Calculated properties

When a single gas-phase pair of neutral C and Sr atoms (energetically most favorable electronic state identified) is calculated with scalar-relativistic r2SCAN, the splitting between the two lowest-energy electron configurations found (R = 0.125 Å) is 0.82 eV, the splitting between the two lowest-energy electron configurations found (R = 0.15 Å) is 0.14 eV, the splitting between the two lowest-energy electron configurations found (R = 0.2 Å) is 0.45 eV, the splitting between the two lowest-energy electron configurations found (R = 0.25 Å) is 0.69 eV, the splitting between the two lowest-energy electron configurations found (R = 0.3 Å) is 0.21 eV and the splitting between the two lowest-energy electron configurations found (R = 0.35 Å) is 0.87 eV.